- Sc3Te2S2 (C2/m): PET-OMat-S (machine-learned potential) bulk modulus 55 GPa
- In2Ga3As4P (Cm): optB86b-vdW (remark: doubtful: it includes the strain energy of another functional's geometry) energy relative to the composition-weighted average of Ga5As4P and In5As4P in their Imm2 forms 15.79 meV per atom
- rhombohedral LAO (R-3c), sheared by +2.25% between the [1-100] and [11-20] axes: DFT-PBEsol (remark: without LO-TO splitting) highest Γ-point phonon frequency 750 cm-1
- TaW3N4 (Cmm2): DFT-PBEsol average volume per atom 10.2 A^3/atom
- Ru4Zn2AlGe (P4/mmm): SevenNet-l3i5 (machine-learned potential) bulk modulus 184 GPa
- V3Pb (Cmcm), at the lattice parameters of Ti3Pb: DFT-PBEsol lowest optical-branch frequency at the BZ center (negative for an imaginary mode) -143.2 cm-1
- Rb2Zn2OSe2 (C2/m), uniaxial [100] strain of +1%: PBEsol+D3(BJ)+U computed energy band gap 1.94 eV
- Pt5In (P-62m), biaxially strained by +0.8% in the (0001) plane: hybrid DFT (HSE06) electronic DOS in a window of about ±0.2 eV centered on the Fermi energy 0.809 states/eV per atom, energy difference ΔE with respect to the unstrained lattice 2.111 meV per atom, avg. in-plane stress (+ = tension) 1.401 GPa